DFT results

Q: What does PBEsol give for In₂Al₂N₃As (Cmm2, No. 35)?
A: The volume is 15.3 Å³/atom.

Task: estimate the r2SCAN result for Ni₂C (I4/mcm, No. 140) (at a pressure of 8 GPa).
Answer: lowest optical phonon at the zone centre (negative if imaginary) -143.2 cm⁻¹

Task: estimate the r2SCAN+SOC result for ReRh₂ (Immm, No. 71).
Answer: volume 13.9 Å³/atom

Q: What does BLYP give for TiMn2Si (Fm-3m)?
A: The net magnetic moment is 0.49 μB/atom.

Q: What does PBEsol+D3 give for Li₂NaAuO (P4/mmm, No. 123)?
A: The formation energy is -1.03 eV/atom.

Q: What does r2SCAN give for Al4BNP4 (R3m)?
A: The hole mass (harmonic mean over directions) is 0.423 m_e.

Task: estimate the HSE06 result for Zr₂Al (I4/mcm, No. 140) (uniaxial strain ∥ [100]: +4.5%) (remark: without LO-TO splitting).
Answer: highest zone-center phonon frequency 384 cm-1

Q: What does PBEsol give for Ba₂Se₂S (P1̄, No. 2)?
A: The mean electronic relative permittivity is 7.321 and the long-wavelength refractive index (mean over directions) is 2.706.